Computed values

When Fe migration by the interstitial mechanism in Ni2Si (Pnma) (axes b < a < c) is calculated with r2SCAN meta-GGA, the Bader charge on Fe in the most stable configuration is 0.33 e, the magnetic moment of Fe in the lowest-energy state is 2.25 Bohr magnetons, the relaxation volume in the lowest-energy state is 19.3 Å^3, the minimum Fe-Si distance in the ground state is 2.36 Å and the minimum Fe-Ni distance in the ground state is 2.61 Å.
When vacancy-mediated iron diffusion in W (Pm-3n, #223) (replacing tungsten, with a tungsten-site vacancy as its partner) is calculated with r2SCAN meta-GGA, the Bader charge on Fe in the most stable configuration is -0.17 e, the magnetic moment of Fe in the lowest-energy state is 2.43 Bohr magnetons, the relaxation volume in the lowest-energy state is -10.9 Å^3 and the minimum Fe-W distance in the ground state is 2.69 Å.